Simulation summary

Within GGA-PBEsol, a neutral Ni vacancy in Fe7Pt3Ni2 (P2/m) (24-atom cell, from the pure elements) is found to have a defect formation energy of 2.14 eV.
A neutral native indium interstitial in InMnTiS₃ (Cmcm, #63) (36-atom host supercell, chemical potentials taken from the elemental phases) was studied in r²SCAN (remark: not the ground state; doubtful: it includes the strain energy of another functional's geometry), where its defect formation energy equals 3.83 eV.
A neutral Te interstitial in MnTe2 (Cmcm) (24-atom cell, Mn-rich) was studied in rVV10, where its defect formation energy equals 2.74 eV.
A neutral native sulfur interstitial in RbHS (R3m, #160) (36-atom host supercell, chemical potentials taken from the elemental phases) was studied in GGA-PBEsol, where its defect formation energy equals 0.45 eV.
Within r²SCAN-L, a neutral native niobium interstitial in Nb₁₀Si₇ (P3̄1m, #162) (supercell size: 34 atoms, chemical potential limit: Nb-rich) (remark: doubtful: it includes the strain energy of another functional's geometry) is found to have a defect formation energy of 3.10 eV.
Within GGA-PBEsol, a neutral Ag vacancy (14-fold site) in CaMg2LaAg4 (R-3m) (32-atom cell, from the pure elements) is found to have a defect formation energy of 0.61 eV.
A neutral uranium vacancy in UNi₄Zn (F4̄3m, #216) (24-atom host supercell, chemical potentials taken from the elemental phases) was studied in MACE-MPA-0 (machine-learned potential), where its defect formation energy equals 2.43 eV.
A neutral tin vacancy in Ca₃AuSn₃Ge₂ (P31m, #157) (27-atom host supercell, chemical potentials taken from the elemental phases) was studied in r²SCAN+SOC (remark: doubtful: it includes the strain energy of another functional's geometry), where its defect formation energy equals 0.22 eV.
A neutral selenium-on-arsenic antisite defect in Sc₈As₃Te₃Se (R3̄m, #166) (30-atom host supercell, chemical potentials taken from the elemental phases) was studied in r²SCAN, where its defect formation energy equals -0.23 eV.
Within MACE-MPA-0 (machine-learned potential), a neutral native oxygen interstitial in Cu₅ZnO₈ (F4̄3m, #216) (28-atom host supercell, chemical potentials taken from the elemental phases) is found to have a defect formation energy of 1.23 eV.
Within HSE06, a neutral native oxygen interstitial in Ti₃GeO₈ (P4̄m2, #115) (48-atom host supercell, chemical potentials taken from the elemental phases) (remark: doubtful: it includes the strain energy of another functional's geometry) is found to have a defect formation energy of 1.61 eV.
Within r²SCAN, a neutral H interstitial in La2Ir4ZnGe3 (P-4m2) (30-atom cell, from the pure elements) is found to have a defect formation energy of 0.11 eV.